Computed values

[PBEsol] Ni3SbSn2 (space group P6/mmm, hexagonal): B0 = 128 GPa
[WC] Mg3Y2Hf (space group P4/mmm, tetragonal): formation energy from the elements = 0.04 eV atom⁻¹